DFT results

## monoclinic HfHgGeO5 [C2/c, No. 15]
r2SCAN shifted to the HSE06 gap results
long-wavelength limit of the optical refractive index n_∞: 1.94
electronic dielectric constant: 3.75
refractive index at a wavelength of 589 nm: 1.98
optical anisotropy Δn in the long-wavelength limit: 0.152
Δn at 589 nm: 0.166
Abbe number: 29

## rhombohedral URb6S6 [R-3, No. 148]
HSE06 results
computed band gap E_g: 2.41 eV

## LuMgAu2 [Fm-3m]
r2SCAN results
minimum lutetium–gold bond distance d_min: 2.94 angstrom
minimum magnesium–gold bond distance d_min: 2.94 angstrom

## tetragonal ZnAu5La [I-4m2, No. 119]
r2SCAN results
unscreened plasma energy of the conduction electrons: 4.20 eV
lowest plasmon energy: 21.22 eV
−ε′/ε″ (633 nm): 0.44
opaque-surface solar absorptance α_sol: 37 %
T_vis of a 10 nm film: 30 %
width of the hyperbolic region: 0.00 eV

## tetragonal AlSc2CaO [P4/mmm, No. 123]
r2SCAN results
unscreened plasma energy of the conduction electrons: 2.89 eV
lowest of the three principal unscreened plasma energies: 2.62 eV
lowest plasmon energy: 0.64 eV
photon-energy span of the clear window above the plasmon: 0.09 eV
opaque-surface solar absorptance α_sol: 49 %
T_vis of a 10 nm film: 24 %

## rhombohedral Co10FeMn4Si5 [R-3m, No. 166]
r2SCAN results
elastic constant C11: 431 GPa
elastic constant C12: 152 GPa
elastic constant C13: 126 GPa
elastic constant C33: 458 GPa
elastic constant C44: 113 GPa
elastic constant C14: -36.2 GPa

## orthorhombic PtPdCo [Cmcm, No. 63]
r2SCAN results
Co spin moment magnitude (with SOC): 2.23 μ_B
Pd spin moment magnitude (with SOC): 0.25 μ_B
Pt spin moment magnitude (with SOC): 0.42 μ_B
spin contribution to the total magnetic moment with SOC: 2.77 μB per formula unit

## triclinic C13H14N2O6S [P-1, No. 2]
r2SCAN+rVV10 results
average C Bader charge: 0.20 e
average H Bader charge: 0.32 e
average O Bader charge: -1.34 e
average N Bader charge: -1.21 e
average S Bader charge: 3.37 e

## Sr2Pd4GaGe3 [P-4m2]
r2SCAN results
absorption cross section per unit volume of a small sphere in water from 400 to 700 nm: 38 μm²/μm³
absorption cross section per unit volume of a small sphere in water from 700 to 1350 nm: 4.6 μm²/μm³

## Sr3Ni4Sn4 [I-43m]
r2SCAN results
electronic DOS at the Fermi energy: 0.24 per eV per atom

## AgSO4·H2O [P-1]
r2SCAN results
conduction-band effective mass: 27.00 m_e

## orthorhombic CrW [Imma, No. 74]
r2SCAN results
Fermi-level density of states g(E_F) in the presence of SOC: 0.31 per eV per atom
atomization energy per atom with SOC: 5.35 eV/atom

## BaSrZrNbO6 [F-43m]
r2SCAN results
unscreened plasma energy of the conduction electrons: 3.48 eV
lowest plasmon energy: 1.64 eV
photon-energy span of the clear window above the plasmon: 3.01 eV
opaque-surface solar absorptance α_sol: 59 %
T_vis of a 10 nm film: 94 %
mean imaginary dielectric constant ε₂ due to interband transitions at wavelengths of 800 to 2500 nm: 0.09

## tetragonal ordered Ti2In2.5Al0.5 [P4/m, No. 83]
r2SCAN results
Ti 3d partial density of states at the Fermi level per eV per Ti atom: 1.01
In 5s partial density of states at the Fermi level per eV per In atom: 0.026
In 5p partial density of states at the Fermi level per eV per In atom: 0.13
Al 3p partial density of states at the Fermi level per eV per Al atom: 0.12

## orthorhombic Pd9Rh4Ti11 [Cmmm, No. 65]
r2SCAN results
number of electrons in occupied 3d states per Ti atom: 2.8
occupied Ti 3d band centre relative to E_F: -2.14 eV
number of electrons in occupied 4d states per Rh atom: 8.3
occupied Rh 4d band centre relative to E_F: -3.35 eV
number of electrons in occupied 4d states per Pd atom: 9.2
occupied Pd 4d band centre relative to E_F: -3.69 eV

## Ca2MnH6 [Fm-3m]
r2SCAN results
electron effective mass m_n* (density of states): 1.8 m_e
N_c at 300 K: 6.3e+19 cm^-3
CB1–CB2 separation within the CBM spin channel: 1.28 eV
hole effective mass m_h*: 18 m_e
density of states effective mass of holes: 24 m_e
effective density of states in the valence band at 300 K: 2.9e+21 cm^-3